diamond cubic elemental silicon, In<sub>Si</sub>–F<sub>i</sub> pair, charge state 0
functional: r²SCAN
remark: such values missed their lab check; one k-point can split like atoms by about 0.3 eV; the frozen core may make Si's shifts 10 to 20% too large
initial-state Si 2p BE shift vs. pristine bulk (one atom, 2.6 Å from defect center): -0.47 eV
initial-state Si 2p BE shift vs. pristine bulk (one atom, 2.7 Å from defect center): 0.82 eV
initial-state Si 2p BE shift vs. pristine bulk (one atom, 2.8 Å from defect center): -0.43 eV
initial-state Si 2p BE shift vs. pristine bulk (one atom, 2.9 Å from defect center): -0.41 eV
Si 2p binding-energy shift from the defect-free crystal in the initial-state approximation (average of 2 atoms 3.7 Å from the defect center): -0.01 eV
initial-state ΔE<sub>B</sub>(Si 2p) w.r.t. perfect crystal (avg. of 2 atoms at r = 3.8 Å from defect center, lower-valued of 2 site types at this r): -0.06 eV

alpha-quartz silicon(IV) oxide (P3<sub>2</sub>21, No. 154), Ge<sub>Si</sub>–O<sub>i</sub> pair, charge state 0
functional: r²SCAN
remark: such values missed their lab check
initial-state ΔE<sub>B</sub>(Si 2p) w.r.t. perfect crystal (one atom at r = 3.6 Å from defect center, higher-valued of 2 site types at this r): 0.05 eV
initial-state Si 2p BE shift vs. pristine bulk (one atom, 3.8 Å from defect center): -0.02 eV
initial-state O 1s BE shift vs. pristine bulk (one atom, 3.9 Å from defect center): -0.02 eV

4H-carborundum, F<sub>C</sub>–P<sub>C</sub> pair, 4H phase, q = 0, C lattice site with 4 C–Si distances of 1.89 Å
functional: r²SCAN
remark: such values missed their lab check; the frozen core may make Si's shifts 10 to 20% too large
initial-state Si 2p BE shift vs. pristine bulk (one atom, 1.6 Å from defect center): -0.22 eV
initial-state Si 2p BE shift vs. pristine bulk (one atom, 2.4 Å from defect center): 0.12 eV
initial-state Si 2p core-level binding-energy shift relative to the perfect crystal (single atom 2.5 Å from the defect center, lower value of the 2 inequivalent sites at that distance): -0.59 eV
initial-state ΔE<sub>B</sub>(Si 2p) w.r.t. perfect crystal (one atom at r = 2.5 Å from defect center, higher-valued of 2 site types at this r): 0.58 eV
initial-state Si 2p BE shift vs. pristine bulk (one atom, 2.8 Å from defect center): -0.08 eV
initial-state Si 2p BE shift vs. pristine bulk (one atom, 3.3 Å from defect center): -0.39 eV

β-Si3N4 (P63/m), C on N's site next to C on Si's site, charge -1, on the N site with 3 Si at 1.73 to 1.74 Å
functional: r²SCAN
remark: such values missed their lab check; the frozen core may make Si's shifts 10 to 20% too large
Si 2p binding-energy shift from the defect-free crystal in the initial-state approximation (average of 2 atoms 2.3 Å from the defect center): -0.94 eV
Si 2p binding-energy shift from the defect-free crystal in the initial-state approximation (average of 2 atoms 3.0 Å from the defect center): -0.11 eV
initial-state Si 2p core-level binding-energy shift relative to the perfect crystal (single atom 3.3 Å from the defect center, lower value of the 2 inequivalent sites at that distance): -1.49 eV
mean Si 2p BE shift vs. defect-free bulk in the initial-state approximation (2 atoms 3.3 Å from the defect centre, higher-valued of 2 groups at this distance): -0.33 eV
initial-state Si 2p BE shift vs. pristine bulk (one atom, 3.9 Å from defect center): -1.51 eV